Computed values

Formula	Symmetry	Case	Functional	Remark	Ionization potential [eV]
SrMgF4	Cmc21	(010) surface, ending in F over SrF, from the bulk band edges	DFT-HSE06	-	9.91
rock-salt MgS	-	(110) surface, a half layer of MgS termination above MgS, from the bulk band edges	DFT-r2SCAN	-	5.69
Mg3Nb6O11	P-3m1	(0001) surface, ending in Mg over 3 O, from the bulk band edges	DFT-r2SCAN	-	3.48
trigonal NiSnTeO6	#163	(10-10) surface, NiO2 (out of NiTeO4) termination above TeO2 (out of NiTeO4) and Sn2O4, from the bulk band edges	DFT-HSE06	-	8.32
Tl2HgSnSe4	I-42m	(110) surface, ending in half a plane of Tl over Se, from the bulk band edges	r²SCAN+rVV10	-	4.40
monoclinic Gd(NO3)(OH)2	#4	(10-1) surface, 2 O termination above H, from the bulk band edges	r²SCAN+rVV10	-	7.20
monoclinic Ba2Sb2O2Se3	#12	(31-1) surface, O termination above Se, from the bulk band edges	r²SCAN+rVV10	-	3.98
triclinic La5MnOs3O16	#2	(112) surface, a half layer of O termination above O, from the bulk band edges	r²SCAN+U	-	4.99
orthorhombic KCaBr3	#62	(010) surface, Br termination above Ca, from the bulk band edges	r²SCAN+rVV10	-	7.00
natrite (Na2CO3)	-	(110) surface, a half layer of Na termination above O, from the bulk band edges	DFT-r2SCAN	-	4.43
Cs2NaYCl6	Fm-3m	(111) surface, ending in half a plane of Na over CsCl3, from the bulk band edges	r²SCAN+rVV10	-	6.30
orthorhombic Sr3Fe2O5	#71	(001) surface, O termination above Sr, from the bulk band edges	DFT-HSE06	-	3.46
monoclinic BiCrO4F	#12	(20-1) surface, O termination above Bi, from the bulk band edges	DFT-r2SCAN	-	7.18
orthorhombic BaTm2S4	#62	(100) surface, Ba termination above S, from the bulk band edges	DFT-HSE06	4f levels left out	4.79
orthorhombic MgInBr3	#62	(001) surface, Br termination above In, from the bulk band edges	DFT-HSE06	-	5.93
Nb2Ir2InSb	I-42d	(001) surface, ending in half a plane of Ir over Nb2InSb, from the bulk band edges	DFT-HSE06	-	4.67
Sr2CuTeO6	I4/m	(001) surface, ending in half a plane of Sr over O, from the bulk band edges	DFT-r2SCAN	-	3.39
monoclinic Ti3SnO8	#3	(100) surface, 2 O termination above TiSn, from the bulk band edges	DFT-r2SCAN	-	8.22
Cu2MgSiS4	I-42m	(001) surface, ending in half a plane of Cu over 2 S, from the bulk band edges	DFT-HSE06	-	5.63
CsFe3(SeO3)2F6	P-3m1	(0001) surface, ending in half a plane of Cs over 3 O, from the bulk band edges	DFT-HSE06	-	6.59
Cs(C2HO4)(C2H2O4)·2H2O	P-1	(-121) surface, ending in O over O and H, from the bulk band edges	DFT-HSE06	-	7.77
monoclinic CuAlSeS	#9	(010) surface, AlSeS termination above Cu, from the bulk band edges	DFT-HSE06	-	6.09
tetragonal ordered AlSb0.5As0.5	#115	(100) surface, AlAs termination above AlSb, from the bulk band edges	r²SCAN+rVV10	-	5.09
C9H10AgNO2	P21	(001) surface, ending in H over H (out of CH), C (out of CH), H, C, C and CH, from the bulk band edges	DFT-HSE06	-	5.94